DFT results

| formula | space group | method | B_0 [GPa] |
|---|---|---|---|
| Ge2 Mn3 Pb1 | P6/mmm, no. 191 | DFT (PBEsol) | 135 |
| Al2 Cr1 Nb3 Si2 | P3m1, no. 156 | PET-OMat-S (machine-learned potential) | 133 |
| Au2 Ga1 In1 Te4 | I-42m, no. 121 | r2SCAN meta-GGA | 51 |
| Ga1 In2 La3 | P-3m1, no. 164 | HSE06 hybrid DFT | 53 |
| Mg2 Y3 | P4/mmm, no. 123 | MEAM (force field) | 45 |
| Ni5 Pd1 Pt1 | Imm2, no. 44 | PET-OMat-S (machine-learned potential) | 198 |
| Ca1 In1 La1 Sn1 | Amm2, no. 38 | r2SCAN meta-GGA | 47 |
| Fe1 Ge2 Sc1 Ta1 | C2/m, no. 12 | MACE-MPA-0 (machine-learned potential) | 160 |
| H6 Li1 Na2 Rh1 | P-3m1, no. 164 | DFT (PBEsol) | 20 |
| Cu1 Nb1 Ru1 | I4mm, no. 107 | MACE-MPA-0 (machine-learned potential) | 175 |
| O3 Y2 Zr1 | P-3m1, no. 164 | MACE-MPA-0 (machine-learned potential) | 152 |
| Ge6H12N3OP | R3m | rVV10 | 13 |
| CTi2 | P-3m1 | DFT (PBEsol) | 141 |
| LuMn2Al5 | I4/mmm | PET-OMat-S (machine-learned potential) | 94 |
| Ir2 Ni1 Sn1 | P4/mmm, no. 123 | DFT (PBEsol) | 254 |
| Cd1 Ga2 La3 Rh2 | Amm2, no. 38 | DFT-LDA | 79 |